{"formula": "orthorhombic Ca3Au5Ga6", "sg": "Pmmn", "xc": "r2SCAN meta-GGA", "theoretical band-gap energy [eV]": 0.00}
{"formula": "monoclinic Zn3Se2S", "sg": "Cc", "xc": "HSE06 hybrid DFT", "theoretical band-gap energy [eV]": 2.68}
{"formula": "tetragonal MgMn2O4 (magnesium manganese(III) oxide)", "sg": "I41/a", "xc": "r²SCAN+U", "theoretical band-gap energy [eV]": 1.35}
{"formula": "orthorhombic Mn6Co5Ru", "sg": "Immm", "xc": "r2SCAN meta-GGA", "theoretical band-gap energy [eV]": 0.00}
{"formula": "monoclinic NbVWMo2", "sg": "P21/m", "xc": "r2SCAN meta-GGA", "theoretical band-gap energy [eV]": 0.00}
{"formula": "hexagonal Hf4ZnC2As", "sg": "P-6m2", "xc": "r2SCAN meta-GGA", "theoretical band-gap energy [eV]": 0.00}
{"formula": "monoclinic Cu3O2(AsF6)", "sg": "C2/m", "xc": "HSE06 hybrid DFT", "theoretical band-gap energy [eV]": 0.41}
{"formula": "monoclinic Cs2RbHg3F12", "sg": "C2", "xc": "HSE06 hybrid DFT", "theoretical band-gap energy [eV]": 1.24}
{"formula": "Ba4Ag2Au", "sg": "C2/m", "xc": "r2SCAN meta-GGA", "theoretical band-gap energy [eV]": 0.00}
{"formula": "monoclinic MnPtSbO6", "sg": "C2/c", "xc": "r²SCAN+U", "theoretical band-gap energy [eV]": 0.09}
{"formula": "orthorhombic K2HgSn", "sg": "Cmcm", "xc": "HSE06 hybrid DFT", "theoretical band-gap energy [eV]": 0.26}
{"formula": "monoclinic C11H16ClN5O2", "sg": "Cc", "xc": "r²SCAN+rVV10", "theoretical band-gap energy [eV]": 3.81}
{"formula": "tetragonal Sc2N", "sg": "I41/amd", "xc": "r2SCAN meta-GGA", "theoretical band-gap energy [eV]": 0.00}
{"formula": "Ba3RuO6", "sg": "P21/c", "xc": "HSE06 hybrid DFT", "theoretical band-gap energy [eV]": 1.36}
{"formula": "monoclinic Pu2OBr3", "sg": "C2/m", "xc": "HSE06 hybrid DFT", "theoretical band-gap energy [eV]": 0.92}
{"formula": "rhombohedral SrZnPBr", "sg": "R-3m", "xc": "HSE06 hybrid DFT", "theoretical band-gap energy [eV]": 1.83}